Crystal, Space group, System, Theory, Remark, Formation energy with Fermi level in mid gap [eV]
ZnInGaO4, R3m, "Rh on In's site, in the growth that favours it most", r²SCAN with HSE06 band edges, -, 0.15
HgCd2Se2S, Cmc21, "Li on Cd's site, in the growth that favours it most", r²SCAN+rVV10 with HSE06 band edges, -, 0.47
ZrGeO4, I41/a, "Al on Zr's site, in the growth that favours it most", r²SCAN with HSE06 band edges, further charges may be stable, 1.80
CaTiTeO6, P312, "F on O's site, in the growth that favours it most", r²SCAN with HSE06 band edges, -, 0.32